We ran DFT-PBEsol on Pd10Au2In3Bi in Pmmm and found that its energy of mixing from Pd5AuIn2 and Pd5AuBi2 in the I4/mmm structure is -28.20 meV/atom.